PET-OMat-S (machine-learned potential) run on tetragonal MgCdRh8Zn4Ge2 (space group #139) finished: shear modulus (VRH average) = 74.71 GPa, VRH Young's modulus = 193.9 GPa, ω_max(Γ) of the simulation cell = 303.9 cm^-1, ΔH_mix relative to MgRh4Zn2Ge (P4/mmm) and CdRh4Zn2Ge (P4/mmm) = 2.505 meV atom⁻¹, ν_VRH = 0.298, speed of sound (longitudinal, polycrystalline) = 5.123 km s⁻¹
SevenNet-l3i5 (machine-learned potential) run on orthorhombic LaThPt4Si4 (space group #65) finished: shear modulus (VRH average) = 38.92 GPa, VRH Young's modulus = 107.1 GPa, ω_max(Γ) of the simulation cell = 377.0 cm^-1, ΔH_mix relative to ThPt2Si2 (I4/mmm) and LaPt2Si2 (I4/mmm) = 0.908 meV atom⁻¹, ν_VRH = 0.376, speed of sound (longitudinal, polycrystalline) = 4.138 km s⁻¹
SevenNet-l3i5 (machine-learned potential) run on monoclinic Hf2Ti2Ni4Si3Ge (space group #8) finished: shear modulus (VRH average) = 48.34 GPa, VRH Young's modulus = 131.3 GPa, ω_max(Γ) of the simulation cell = 357.9 cm^-1, ΔH_mix relative to HfTiNi2Si2 (R3m) and HfTiNi2Ge2 (R3m) = 8.046 meV atom⁻¹, ν_VRH = 0.358, speed of sound (longitudinal, polycrystalline) = 5.359 km s⁻¹
PET-OMat-S (machine-learned potential) run on monoclinic Nb5Fe (space group #12) finished: shear modulus (VRH average) = 35.99 GPa, VRH Young's modulus = 101.2 GPa, ω_max(Γ) of the simulation cell = 234.1 cm^-1, ν_VRH = 0.406, speed of sound (longitudinal, polycrystalline) = 5.197 km s⁻¹, transverse sound velocity vt of the polycrystalline aggregate = 2.067 km s⁻¹
DFT-LDA run on monoclinic MnGeS4 (space group #12) (remark: doubtful: it relaxed to a cell whose proportions differ from the given one's by over 8%) finished: shear modulus (VRH average) = 32.33 GPa, VRH Young's modulus = 81.45 GPa, ν_VRH = 0.260
DFT (PBEsol) run on orthorhombic Ti3Fe5RuSi3 (space group #44) finished: shear modulus (VRH average) = 151.3 GPa, VRH Young's modulus = 378.2 GPa, ω_max(Γ) of the simulation cell = 406.5 cm^-1, ΔH_mix relative to TiFe2Si (Fm-3m) and TiRu2Si (Fm-3m) = 20.58 meV atom⁻¹, ν_VRH = 0.250, speed of sound (longitudinal, polycrystalline) = 7.874 km s⁻¹
PET-OMat-S (machine-learned potential) run on monoclinic Na2LaYS4 (space group #10) finished: shear modulus (VRH average) = 25.24 GPa, VRH Young's modulus = 62.81 GPa, ν_VRH = 0.244, speed of sound (longitudinal, polycrystalline) = 4.669 km s⁻¹, transverse sound velocity vt of the polycrystalline aggregate = 2.717 km s⁻¹, elastic-constant Debye temperature TD = 309.4 K
PET-OMAD-S (machine-learned potential) run on BaSrAu3 (space group Amm2) finished: shear modulus (VRH average) = 15.52 GPa, VRH Young's modulus = 41.57 GPa, ω_max(Γ) of the simulation cell = 134.3 cm^-1, ΔH_mix relative to Ba2Au3 (Cmcm) and Sr2Au3 (Cmcm) = 7.808 meV atom⁻¹, ν_VRH = 0.339, speed of sound (longitudinal, polycrystalline) = 2.565 km s⁻¹
PET-MAD-S 1.6 (machine-learned potential) run on monoclinic Ca2RuSi2 (space group #12) finished: shear modulus (VRH average) = 40.62 GPa, VRH Young's modulus = 97.08 GPa, ν_VRH = 0.195, speed of sound (longitudinal, polycrystalline) = 5.325 km s⁻¹, transverse sound velocity vt of the polycrystalline aggregate = 3.278 km s⁻¹, elastic-constant Debye temperature TD = 391.2 K
r²SCAN+rVV10 run on monoclinic NiC2N2Se2 (space group #12) finished: shear modulus (VRH average) = 14.37 GPa, VRH Young's modulus = 36.68 GPa, largest atomic spin magnetic moment = 1.414 μB, ν_VRH = 0.276
SevenNet-0 (machine-learned potential) run on MnSi2 (space group I4/mmm) finished: shear modulus (VRH average) = 83.36 GPa, VRH Young's modulus = 224.9 GPa, C11 = 272.1 GPa, C12 = 206.4 GPa, C13 = 189.5 GPa, C33 = 636.4 GPa
MACE-MPA-0 (machine-learned potential) run on tetragonal MgZr2Ti (space group #123) finished: shear modulus (VRH average) = 34.70 GPa, VRH Young's modulus = 90.35 GPa, C11 = 147.8 GPa, C12 = 21.42 GPa, C13 = 61.49 GPa, C33 = 99.54 GPa
PET-OMat-S (machine-learned potential) run on tetragonal Fe6Co2PtNi (space group #99) finished: shear modulus (VRH average) = 70.86 GPa, VRH Young's modulus = 186.5 GPa, C11 = 234.7 GPa, C12 = 130.5 GPa, C13 = 145.0 GPa, C33 = 208.3 GPa
PET-MAD-S 1.6 (machine-learned potential) run on orthorhombic Ti2Au2Al3Ga (space group #69) finished: shear modulus (VRH average) = 55.67 GPa, VRH Young's modulus = 143.9 GPa, ω_max(Γ) of the simulation cell = 347.3 cm^-1, ΔH_mix relative to TiAuAl2 (P4/mmm) and TiAuGa2 (P4/mmm) = 0.435 meV atom⁻¹, ν_VRH = 0.292, speed of sound (longitudinal, polycrystalline) = 4.721 km s⁻¹
PET-OMat-S (machine-learned potential) run on Co3Ni2Cu3 (space group R3m) finished: shear modulus (VRH average) = 77.75 GPa, VRH Young's modulus = 203.2 GPa, C11 = 314.5 GPa, C12 = 125.7 GPa, C13 = 94.32 GPa, C33 = 320.4 GPa
MACE-MPA-0 (machine-learned potential) run on monoclinic Ba2BiSb3 (space group #12) (remark: doubtful) finished: shear modulus (VRH average) = 5.80 GPa, VRH Young's modulus = 16.55 GPa, ΔH_mix relative to BaBi2 (Fd-3m) and BaSb2 (Fd-3m) = -1.525 meV atom⁻¹, ν_VRH = 0.426, speed of sound (longitudinal, polycrystalline) = 2.573 km s⁻¹, transverse sound velocity vt of the polycrystalline aggregate = 0.925 km s⁻¹
MACE-MPA-0 (machine-learned potential) run on hexagonal La3MnGa3Ge2 (space group #189) (remark: not the ground state) finished: shear modulus (VRH average) = 21.21 GPa, VRH Young's modulus = 55.97 GPa, C11 = 56.49 GPa, C12 = 41.47 GPa, C13 = 43.69 GPa, C33 = 122.0 GPa
DFT-LDA run on KCdBi (space group P4/nmm) (remark: doubtful: differences from other cells or methods may come from unequal k-meshes, smearings or other settings) finished: shear modulus (VRH average) = 12.85 GPa, VRH Young's modulus = 33.77 GPa, C11 = 59.23 GPa, C12 = 21.08 GPa, C44 = 7.80 GPa
PET-OMAD-S (machine-learned potential) run on Ag3Cu (space group P-6m2) finished: shear modulus (VRH average) = 32.01 GPa, VRH Young's modulus = 88.23 GPa, C11 = 167.1 GPa, C12 = 111.0 GPa, C13 = 84.90 GPa, C33 = 191.4 GPa
PET-OMAD-S (machine-learned potential) run on monoclinic La5YAs6 (space group #12) finished: shear modulus (VRH average) = 19.59 GPa, VRH Young's modulus = 53.98 GPa, ν_VRH = 0.378, speed of sound (longitudinal, polycrystalline) = 4.063 km s⁻¹, transverse sound velocity vt of the polycrystalline aggregate = 1.799 km s⁻¹, elastic-constant Debye temperature TD = 198.6 K
rigid-ion Morse (force field) run on rhombohedral Al4Zr3O12 (space group #148) finished: shear modulus (VRH average) = 121.6 GPa, VRH Young's modulus = 315.1 GPa, C11 = 430.5 GPa, C12 = 193.7 GPa, C13 = 176.5 GPa, C33 = 369.6 GPa
PET-MAD-S 1.6 (machine-learned potential) run on orthorhombic Ti3Ir2CuGaAl2 (space group #38) finished: shear modulus (VRH average) = 85.42 GPa, VRH Young's modulus = 215.3 GPa, ν_VRH = 0.260, speed of sound (longitudinal, polycrystalline) = 5.458 km s⁻¹, transverse sound velocity vt of the polycrystalline aggregate = 3.106 km s⁻¹, elastic-constant Debye temperature TD = 417.7 K
PET-OMat-S+D3(BJ) (machine-learned potential) run on tetragonal Rb2TiBrCl5 (space group #107) finished: shear modulus (VRH average) = 7.23 GPa, VRH Young's modulus = 18.68 GPa, ω_max(Γ) of the simulation cell = 322.7 cm^-1, ΔH_mix relative to Rb2TiBr6 (Fm-3m) and Rb2TiCl6 (Fm-3m) = 2.439 meV atom⁻¹, ν_VRH = 0.292, speed of sound (longitudinal, polycrystalline) = 2.809 km s⁻¹
DFT (PBEsol) run on AgSnSb (space group F-43m) finished: shear modulus (VRH average) = 4.46 GPa, VRH Young's modulus = 13.08 GPa, C11 = 83.73 GPa, C12 = 58.30 GPa, C44 = 1.81 GPa, ν_VRH = 0.467
SevenNet-l3i5 (machine-learned potential) run on trigonal Ru3Ir2Ni (space group #156) finished: shear modulus (VRH average) = 80.81 GPa, VRH Young's modulus = 220.5 GPa, C11 = 405.6 GPa, C12 = 234.3 GPa, C13 = 195.0 GPa, C33 = 381.3 GPa
MACE-MPA-0+D3(BJ) (machine-learned potential) run on tetragonal Hg2GeSiP4 (space group #82) finished: shear modulus (VRH average) = 27.84 GPa, VRH Young's modulus = 75.43 GPa, C11 = 116.6 GPa, C12 = 78.33 GPa, C13 = 73.37 GPa, C33 = 99.32 GPa
DFT (PBEsol) run on hexagonal Na3LiB4C4 (space group #187) finished: shear modulus (VRH average) = 110.0 GPa, VRH Young's modulus = 262.6 GPa, C11 = 523.2 GPa, C12 = 78.02 GPa, C13 = 2.95 GPa, C33 = 215.5 GPa
MACE-MPA-0 (machine-learned potential) run on hexagonal LaScNiP2 (space group #186) finished: shear modulus (VRH average) = 59.43 GPa, VRH Young's modulus = 150.3 GPa, C11 = 180.6 GPa, C12 = 76.30 GPa, C13 = 64.60 GPa, C33 = 184.8 GPa
PET-OMAD-S+D3(BJ) (machine-learned potential) run on monoclinic Hf2ZrTiSe8 (space group #12) finished: shear modulus (VRH average) = 33.76 GPa, VRH Young's modulus = 81.32 GPa, ν_VRH = 0.204
SevenNet-0 (machine-learned potential) run on Zn4CuAg3 (space group R-3m) finished: shear modulus (VRH average) = 11.65 GPa, VRH Young's modulus = 33.48 GPa, ω_max(Γ) of the simulation cell = 192.5 cm^-1, ΔH_mix relative to ZnAg (Fd-3m) and ZnCu (Fd-3m) = 12.21 meV atom⁻¹, ν_VRH = 0.436, speed of sound (longitudinal, polycrystalline) = 3.469 km s⁻¹
PET-MAD-S 1.6 (machine-learned potential) run on Zn3Se2Te (space group F222) finished: shear modulus (VRH average) = 28.29 GPa, VRH Young's modulus = 72.47 GPa, C11 = 99.31 GPa, C12 = 23.27 GPa, C13 = 42.93 GPa, C33 = 78.76 GPa
SevenNet-l3i5 (machine-learned potential) run on trigonal Ti6N2O (space group #162) finished: shear modulus (VRH average) = 77.37 GPa, VRH Young's modulus = 201.7 GPa, C11 = 311.5 GPa, C12 = 116.8 GPa, C13 = 108.0 GPa, C33 = 258.4 GPa